Calculated properties

VO2F (space group P1) by SCAN => net moment 0.00 μB per atom
NdCo2In (space group Pmma) by r2SCAN (remark: 4f moments left out; the magnetic order is undecided) => net moment 0.92 μB per atom
Al7Te10 (space group R32) by r2SCAN+rVV10 => volume 32.1 Å³ per atom
gamma-MoC (space group P-6m2) by HSE06 => bulk modulus in HSE06 392 GPa, shear modulus in HSE06 276 GPa, Young's modulus in HSE06 670 GPa